First-principles data

Q: What does r2SCAN+rVV10 give for CF3COOH adsorbed on Si(111), with one H on each top Si atom (coverage 0.87 per nm², intact) (remark: at best metastable, as a reacted form is lower in r2SCAN+rVV10)?
A: The shortest non-bonded adsorbate H to surface H distance is 1.79 Å, the largest C-F bond length change upon adsorption is -0.012 Å, the largest O-H bond length change upon adsorption is 0.007 Å and the largest C-O bond length change upon adsorption is -0.004 Å.